- IrF adsorbed on Ir(100): rev-vdW-DF2 shortest bond from adsorbate Ir to surface Ir 2.55 Å, Ir-F bond length within the adsorbate 1.86 Å